Simulation summary

compound & symmetry & method & electron effective mass m* [m_0] \\
\hline
monoclinic Mo$_2$S$_{10}$Sn$_2$W & Cm, No. 8 & r²SCAN+D3(BJ)-ATM & 1.41 \\
tetragonal CdFrP & P4/nmm, No. 129 & r2SCAN & 0.11 \\